## rhombohedral BAl<sub>4</sub>PSb<sub>4</sub> in R3m, no. 160
r2SCAN results
wavenumber of the lowest-lying optical phonon at the Brillouin zone centre (negative if imaginary): 41.57 cm^-1

## tetragonal PtCu<sub>2</sub>Al in I-4m2, no. 119, in the PtNi<sub>2</sub>Al lattice
MACE-MPA-0 (machine-learned potential) results
wavenumber of the lowest-lying optical phonon at the Brillouin zone centre (negative if imaginary): 114.3 cm^-1

## SrFeCoSi2 in I-4m2
PBEsol results
wavenumber of the lowest-lying optical phonon at the Brillouin zone centre (negative if imaginary): 159.0 cm^-1

## orthorhombic ordered In<sub>0.5</sub>Al<sub>0.5</sub>S in I2<sub>1</sub>2<sub>1</sub>2<sub>1</sub>, no. 24
PET-OMAD-S (machine-learned potential) results
wavenumber of the lowest-lying optical phonon at the Brillouin zone centre (negative if imaginary): -53.64 cm^-1

## orthorhombic BaPd<sub>2</sub>Pt<sub>2</sub>Ag in Imm2, no. 44
SevenNet-0 (machine-learned potential) results
wavenumber of the lowest-lying optical phonon at the Brillouin zone centre (negative if imaginary): 54.90 cm^-1

## trigonal AsSeCl in P3m1, no. 156
rVV10 results
wavenumber of the lowest-lying optical phonon at the Brillouin zone centre (negative if imaginary): 97.75 cm^-1

## tetragonal dizirconium silicide in I4/mcm, no. 140, (001) plane strained biaxially by +1.6%, remaining dimensions unchanged
r2SCAN results
wavenumber of the lowest-lying optical phonon at the Brillouin zone centre (negative if imaginary): 144.4 cm^-1

## CaAl2O4 in P21/m, -0.8% biaxial strain in the (001) plane
HSE06 results
wavenumber of the lowest-lying optical phonon at the Brillouin zone centre (negative if imaginary): 159.0 cm^-1

## tetragonal MoMnFeAl in P4mm, no. 99, (100) plane strained biaxially by +3.6%, remaining dimensions unchanged
MACE-MPA-0 (machine-learned potential) results
wavenumber of the lowest-lying optical phonon at the Brillouin zone centre (negative if imaginary): 121.0 cm^-1

## Mo2GaC MAX phase in P63/mmc, +1% biaxial strain in the (0001) plane
MACE-MPA-0 (machine-learned potential) results
wavenumber of the lowest-lying optical phonon at the Brillouin zone centre (negative if imaginary): 55.64 cm^-1

## cubic RuAu<sub>3</sub> in Pm-3m, no. 221, in the RuPt<sub>3</sub> lattice
r2SCAN results
wavenumber of the lowest-lying optical phonon at the Brillouin zone centre (negative if imaginary): 116.7 cm^-1
electron-phonon coupling constant λ: 0.343
mean free path l<sub>e</sub> of conduction electrons at 300 K: 5.263 nm

## cubic Cr<sub>2</sub>Co in Fd-3m, no. 227, -0.5% isotropic strain within the (111) plane
HSE06 results
wavenumber of the lowest-lying optical phonon at the Brillouin zone centre (negative if imaginary): -275.4 cm^-1

## trigonal CV<sub>2</sub> in P-3m1, no. 164, under uniaxial strain of +3% in the [0001] direction
HSE06 results
wavenumber of the lowest-lying optical phonon at the Brillouin zone centre (negative if imaginary): 198.6 cm^-1

## rhombohedral Sn<sub>2</sub>Pb<sub>3</sub>S<sub>3</sub>Se<sub>2</sub> in R-3m, no. 166
PBEsol results
wavenumber of the lowest-lying optical phonon at the Brillouin zone centre (negative if imaginary): 34.59 cm^-1

## monoclinic YInGaAlAs<sub>4</sub> in Pm, no. 6
r2SCAN results
wavenumber of the lowest-lying optical phonon at the Brillouin zone centre (negative if imaginary): 33.16 cm^-1

## tetragonal LaAg<sub>2</sub>Al<sub>2</sub> in I4/mmm, no. 139, under uniaxial strain of +1% in the [110] direction
r2SCAN results
wavenumber of the lowest-lying optical phonon at the Brillouin zone centre (negative if imaginary): 58.39 cm^-1

## Na3ZnF6 in R3, on the lattice of Na3HgF6
r2SCAN results
wavenumber of the lowest-lying optical phonon at the Brillouin zone centre (negative if imaginary): 106.3 cm^-1

## Ca3AlN in Pm-3m, on the lattice of Ca3GaN
r2SCAN results
wavenumber of the lowest-lying optical phonon at the Brillouin zone centre (negative if imaginary): 154.8 cm^-1
electron-phonon coupling constant λ: 0.280
mean free path l<sub>e</sub> of conduction electrons at 300 K: 6.396 nm

## rhombohedral LiAsSe<sub>2</sub> in R3m, no. 160
PET-OMAD-S (machine-learned potential) results
wavenumber of the lowest-lying optical phonon at the Brillouin zone centre (negative if imaginary): 67.54 cm^-1

## orthorhombic ordered Ta<sub>0.25</sub>Nb<sub>0.75</sub>Mo in Pmmm, no. 47, under uniaxial strain of +0.8% in the [010] direction
r2SCAN results
wavenumber of the lowest-lying optical phonon at the Brillouin zone centre (negative if imaginary): 92.38 cm^-1

## hexagonal TiNiAl in P6<sub>3</sub>/mmc, no. 194
HISS results
wavenumber of the lowest-lying optical phonon at the Brillouin zone centre (negative if imaginary): -40.60 cm^-1

## monoclinic ordered Cs<sub>2</sub>CaTe<sub>1.5</sub>S<sub>0.5</sub> in Cm, no. 8, [001], [010] shear strain component = +3%
r2SCAN results
wavenumber of the lowest-lying optical phonon at the Brillouin zone centre (negative if imaginary): 22.07 cm^-1
orientationally averaged electronic relative permittivity ε<sub>r</sub>,∞: 3.576
mean long-wavelength refractive index: 1.891

## trigonal CsTl<sub>2</sub>I<sub>3</sub> in P-3m1, no. 164
PBEsol0 results
wavenumber of the lowest-lying optical phonon at the Brillouin zone centre (negative if imaginary): 29.12 cm^-1

## orthorhombic IrPt in Pmma, no. 51, in the CoPt lattice
PBEsol results
wavenumber of the lowest-lying optical phonon at the Brillouin zone centre (negative if imaginary): 106.7 cm^-1